Computed values

[GW (G0W0 from HSE06)] lead(IV) oxide (PbO2) [Pnma, #62]: calculated band-gap energy = 0.63 eV; vs measured: PbO2 (β, P42/mnm): optical gap 1.7 eV
[HSE06] Fr2KGa9 [I-4m2, #119]: calculated lowest direct bandgap = 0.71 eV, calculated Eg (with SOC) = 0.50 eV, calculated lowest direct energy gap with spin–orbit effects = 0.69 eV